Computed values

Within r²SCAN, from the optical spectrum, YPd5Al2 (space group I4/mmm) is found to have a free-carrier plasma energy of 4.08 eV. AlSiO3 (space group P-31m) was studied in TASK, where its calculated TASK band gap indirectness (E_dir − E_g) equals 0.36 eV. Within r²SCAN with independent particles and HSE06's gap, Ga2GeTe (space group I-42d) (gap: HSE06, wavelength: 589, thickness: 500) is found to have a spread in the absorption edge across light polarizations of 0.10 eV, a linear absorption coefficient at a wavelength of 589 nm of 6.21 per μm, a photovoltaic efficiency limit for an absorber thickness of 500 nm of 29.6 % and an independent-particle electronic dielectric constant of 12.15. Within MPB, on r²SCAN with the gap of HSE06, CaY2Ge4O12 (space group Cmme) is found to have a lower wavelength bound of a waveguide's anomalous-dispersion regime of 608 nm. Within DFT (r2SCAN), the (110) surface plane of La3Sc2Ga3O12 garnet (remark: may be polar) is found to have a surface energy per unit area of 1.63 J/m^2. zinc-blende GaAs (space group F-43m) (temperature: 300) was studied in DFT (r2SCAN), where its maximum directional lattice thermal conductivity at 300 K from the Boltzmann transport equation with r2SCAN equals 44.30 W/m·K, its isotropic average of the lattice thermal conductivity tensor at 300 K without isotopic disorder (phonon Boltzmann equation, r2SCAN meta-GGA) equals 45.34 W/m·K, its proportion of heat-carrying phonon scattering due to four-phonon interactions in an r2SCAN BTE calculation at 300 K equals 10.3 %, its mean free path above which phonons carry half of the heat at 300 K (Boltzmann transport, r²SCAN) equals 180.2 nm, its lattice thermal conductivity along the a axis at 300 K from the Boltzmann transport equation with r2SCAN equals 44.30 W/m·K and its lattice thermal conductivity along the b axis at 300 K (BTE, r2SCAN) equals 44.30 W/m·K. In the lab, GaAs (F-43m) shows a thermal conductivity of 46 W/(m K) (typical value). NaSr3NbO6 (space group R-3c) was studied in BSE on r²SCAN, where its O K-edge linear dichroism equals 0.41 Mb and its E_CBM − E_peak for the first O K-edge XANES peak (BSE) equals 2.0 eV. Within linear response in r²SCAN, Sc3AsSe2 (space group C2/c) is found to have an electron-phonon coupling parameter λ_el-ph of 0.35. Within r²SCAN+rVV10, Ag2CdSnSeS3 (space group Pc) is found to have a cell volume per atom of 25.0 A^3/atom. Within DFT (r2SCAN), Sc3PS2 (space group Immm) is found to have an enthalpy of formation of -2.02 eV/atom. Within BSE on r²SCAN, AlOF (space group Pnma) is found to have an O K-edge linear dichroism of 1.04 Mb and an E_CBM − E_peak for the first O K-edge XANES peak (BSE) of 0.0 eV. geikielite (MgTiO3) (gap: HSE06, wavelength: 589, thickness: 500) was studied in r²SCAN with independent particles and HSE06's gap, at long wavelengths, where its n(0) (IPA) equals 2.05 and its independent-particle birefringence Δn in the long-wavelength limit equals 0.162. When MgTiO3 (R-3) is measured, the refractive index is 2.19 (geikielite (hexagonal), mean index). Rb3O (space group P63/mcm) was studied in DFT (r2SCAN), where its calculated band gap equals 0.00 eV. Within r²SCAN+rVV10, HfGeTe4 (space group Cmc21) is found to have a net spin moment of 0.00 μB/atom. MoNi8 (space group I4/mmm) (wavelength: 633, thickness: 10) was studied in PBEsol, for the best-conducting or the mean polarisation (remark: above a zero of ε1 at 0.61 eV that is too damped to count), where its first plasmon energy E_p (best-conducting or mean polarisation) equals 12.30 eV. Sc4GaS3 (space group C2/m) was studied in DFT (r2SCAN), where its cell volume per atom equals 18.5 A^3/atom. Co5Ni7 (space group Cmmm) was studied in DFT (r2SCAN), where its net spin moment equals 1.19 μB/atom. Within DFT (r2SCAN), KTbZnO3 (space group Cmcm) is found to have a density ρ of 5.28 g/cm^3 and a formation energy with respect to competing phases of 105 meV atom⁻¹. LiSbTeO6 (space group R3) (temperature: 300) was studied in DFT (r2SCAN), where its c-axis phonon thermal conductivity κ_ph at T = 300 K (Boltzmann transport equation, r²SCAN meta-GGA) equals 23.18 W/m·K. Within r²SCAN, from the optical spectrum, Sm9Ga4 (space group I4/m) is found to have a free-carrier plasma energy of 1.87 eV. The (102) surface plane of Ba6PtCu (space group Amm2) was studied in DFT (r2SCAN) (remark: perhaps lowered by a distortion), where its surface energy per unit area equals 0.31 J/m^2. Within r²SCAN+rVV10, MgCd2S3 (space group Cmc21) is found to have an enthalpy of formation of -1.08 eV/atom. Within DFT (r2SCAN), Cd5OSe4 (space group I-4m2) is found to have a maximum directional lattice thermal conductivity at 300 K from the Boltzmann transport equation with r2SCAN of 3.12 W/m·K. pyrochlore Y2Ge2O7 (space group Fd-3m) was studied in DFT (r2SCAN), where its clamped-ion dielectric permittivity ε(∞) equals 4.09, its minimum optical phonon frequency at q = 0 equals 84 cm-1 and its highest Γ-point phonon frequency including LO–TO splitting equals 746 cm-1. Pt3Ga7 (space group Im-3m) was studied in r²SCAN with the coupling to phonons, where its electronic heat capacity coefficient γ_el (r2SCAN functional) equals 6.79 mJ/(mol K²). The (10-1) surface plane of Cs2(O2)Br (space group C2/m) was studied in r²SCAN+rVV10, where its surface energy per unit area equals 0.19 J/m^2. Within DFT (r2SCAN), SmCuAl (space group P-62m) is found to have a density ρ of 6.74 g/cm^3, a formation energy with respect to competing phases of -31 meV atom⁻¹ and a total DOS at the Fermi energy of 0.63 per eV per atom. Within r²SCAN+D4, Ti3Te2 (space group I4/mmm) is found to have a cell volume per atom of 22.3 A^3/atom. Within DFT (r2SCAN), CaAs2O6 (space group P-31m) is found to have an α_V/3 at 300 K (r2SCAN, full QHA) of 6.5 ×10⁻⁶ K⁻¹, a r²SCAN fraction of the positive part of CTE(300 K) compensated by modes with γ_i < 0 of 1 %, a lowest linear thermal expansion coefficient in any direction at 300 K (r2SCAN) of 5.4 ×10⁻⁶ K⁻¹ and a maximum coefficient of linear thermal expansion in any direction at 300 K (r2SCAN) of 8.1 ×10⁻⁶ K⁻¹. HgZn2Se3 (space group Imm2) was studied in HSE06, with r²SCAN's spin-orbit correction, where its calculated bandgap of the photodiode absorber equals 1.27 eV. Ca4SmO(BO3)3 (space group Cm) was studied in DFT (r2SCAN), where its compression modulus equals 107 GPa. Ag3Au2Sn (space group Fddd) was studied in DFT (r2SCAN), where its calculated band gap equals 0.00 eV.